non-crystalline Ta3N5, reaction Ta-N + CH3OH → Ta-OCH3 + H-N of one molecule with one Ta-N bond, at one 2.11 Å bond picked for a low transition state, with the attacked Ta bonded to 6 N, and the leaving N to 4 Ta at angles of 95°, 119° and 148° to the bond, in the product / r2SCAN+rVV10 (remark: a learned potential made the glass; other bonds change too; the attacked bond doesn't fully break) / d(Ta–N) between the attacked and leaving atoms: 2.17 angstrom / Ta–O distance (attacked atom to the molecule's O): 2.17 angstrom / distance d(O–H) between the molecule's O and the H being transferred: 2.26 angstrom / leaving N–transferred H separation: 1.03 angstrom